Simulation summary

We ran DFT (PBEsol) on CuZn(10-10) surface (space group #166) (4.5 Å thin film) and found that its WF is 4.47 eV.
When the (111) surface of CdH2 (space group Fm-3m) (8.8 Å film) is calculated with DFT (r2SCAN), the distance between the top and bottom atomic planes of the slab is 7.569 Å and the shortest interatomic distance d_min is 2.185 Å.
We ran SevenNet-0 (machine-learned potential) on ordered Ga0.6In0.4Sb(11-20) surface (space group #160) (6.7 Å thin film) and found that its γ_surf is 0.33 J/m^2.
We ran DFT (r2SCAN) on SnPbSi4C5Ge (space group #8) and found that its electronic DOS in a window of about ±0.4 eV centered on the Fermi energy is 0.049 states/eV per atom and its enthalpy of mixing ΔH_mix from the Cm end members Sn2Si4C5Ge and Pb2Si4C5Ge is 6.012 meV atom⁻¹.
We ran DFT (PBEsol) on FeCo3 (space group #10) and found that its electronic DOS in a window of about ±0.2 eV centered on the Fermi energy is 1.032 states/eV per atom, its spin polarization around the Fermi energy is -57.23 % and its highest spin magnetic moment among all atomic sites is 2.465 μ_B.
We ran PW91 on tantalum replacing titanium in Ti4AlSi3 (space group #139) (doped with 25% tantalum) and found that its electronic DOS in a window of about ±0.4 eV centered on the Fermi energy is 0.569 states/eV per atom.
We ran DFT (PBE) on VCoAg (space group #44) (remark: doubtful; without LO-TO splitting) and found that its highest optical phonon frequency at Γ is 266 cm-1.
When W2TiMoSe8 (space group #25) is calculated with GFN1-xTB (tight binding) (remark: doubtful: it relaxed to a cell whose proportions differ from the given one's by over 8%), the mean atomic volume is 19.0 Å3/atom.
We ran PBE+D3 on CdAl(10-10) surface (space group #166) (6.0 Å thin film) (remark: doubtful) and found that its electronic DOS in a window of about ±0.2 eV centered on the Fermi energy is 0.497 states/eV per atom.
When Ta2Nb2CN3(010) surface (space group #12) (6.0 Å thin film) is calculated with DFT (PBE), the WF is 4.04 eV.
We ran r2SCAN+rVV10 on NbVO5(010) surface (space group #8) (9.2 Å thin film) and found that its conduction band minimum below the vacuum level is 4.95 eV.
We ran DFT (PBE) on LaIr3 (space group #12) and found that its electronic DOS in a window of about ±0.4 eV centered on the Fermi energy is 0.860 states/eV per atom.
We ran DFT (PBE) on PdSe2 (space group Pa-3) and found that its lattice parameter a is 6.270 Å, its calculated density is 7.125 g cm⁻³, its avg. NN distance rNN is 2.498 Å and its shortest interatomic distance d_min is 2.434 Å. In experiments on PdSe2 (distorted pyrite-type orthorhombic, Pbca), the density is 6.77 g/cm³.
When nitrogen replacing oxygen in CuO (space group #131) (doped with 25% nitrogen) is calculated with DFT (LDA), the lattice parameter a is 2.852 Å, the c is 5.023 Å, the avg. dopant–NN distance (4 neighbors) is 1.871 Å and the per-atom volume change ΔV/V0 is -1.259 %.
When a (0001) slab of karelianite (V2O3) (9.5 Å thin film) is calculated with DFT (PBEsol), the magnetization M is 0.55 μ_B/atom.
When ordered Na0.5Li0.5TiO2 (space group #12) is calculated with DFT (PBEsol), the formation enthalpy is -2.62 eV/atom.
We ran DFT (PBE) on ordered Al0.4Ga0.6As0.6Sb0.4 (space group #160) and found that its enthalpy of mixing ΔH_mix from the R3m end members Ga5As3Sb2 and Al5As3Sb2 is 1.726 meV atom⁻¹.
We ran HSE06@PBE on indium replacing gallium (next to 4 As) in ordered GaP0.5As0.5 (space group #160) (1 out of 16) and found that its computed widest DOS gap near the Fermi level EF is 1.633 eV and its computed electronic gap between occupied and empty levels is 1.633 eV. As measured, undoped GaP0.5As0.5 (alloy, F-43m) has a band gap of 2.05 eV.
When InGa2AlSb4 (space group Cm) is calculated with DFT (LDA), the mean atomic volume is 29.3 Å3/atom.
We ran DFT (PBEsol) on TiAuCu2(110) surface (space group #123) (8.9 Å thin film) and found that its electronic DOS in a window of about ±0.2 eV centered on the Fermi energy is 0.883 states/eV per atom, its spin polarization around the Fermi energy is 12.35 % and its highest spin magnetic moment among all atomic sites is 0.211 μ_B.
When ordered In0.5Ga0.5AlO3 (space group #8) is calculated with DFT (r2SCAN), the computed band-gap energy is 3.41 eV.
We ran DFT (PBE) on bismuth replacing tin in ordered Si0.5Ge0.25Sn0.25 (space group #115) (+0.75% biaxial strain in the (001) plane, 1/8 doping) and found that its lattice parameter a is 4.156 Å, its c is 5.860 Å, its avg. dopant–NN distance (4 neighbors) is 2.712 Å and its per-atom volume change ΔV/V0 is 0.655 %.
We ran DFT (LDA) on TiMoN2 (space group #187) and found that its electronic DOS in a window of about ±0.4 eV centered on the Fermi energy is 0.344 states/eV per atom.
We ran DFT (r2SCAN) on neutral oxygen at an interstitial site in FeB-type TiB (cell size N_atoms = 32) and found that its electronic DOS in a window of about ±0.4 eV centered on the Fermi energy is 0.447 states/eV per atom.
When a (100)-oriented slab of ordered RuGe0.5Si0.5 (with a thickness of about 10 Å) is calculated with DFT (PBEsol), the WF is 4.67 eV.
When the (100) surface of tetragonal YOF (space group P4/nmm) (7.6 Å film) is calculated with HSE06@PBE, the ionisation energy is 6.56 eV.
When MgSnS2 (space group #123) is calculated with PET-OMAD-S (machine-learned potential), the formation enthalpy is -0.88 eV/atom.
We ran PBE+D3 on a neutral vacant cadmium site (site 1 of 4) in Cd2HgS3 (space group #156) (cell size N_atoms = 36) (remark: doubtful) and found that its net spin magnetization integrated over the cell is 0.441 μ_B and its highest spin magnetic moment among all atomic sites is 0.073 μ_B.
We ran DFT (LDA) on BaCu (space group #194) and found that its computed band-gap energy is 0.00 eV.
When cubic BAs(110) surface (space group #216) (15.3 Å thin film) is calculated with DFT (r2SCAN), the ionisation energy is 5.28 eV.
We ran optB86b-vdW on AlZr(11-20) surface (space group #187) (6.1 Å thin film) and found that its electronic DOS in a window of about ±0.2 eV centered on the Fermi energy is 0.709 states/eV per atom.
We ran DFT (PBEsol) on Li substituting for Zn in a sheet of ZnIn2S4 (1 in 4) (remark: doubtful) and found that its WF is 6.26 eV.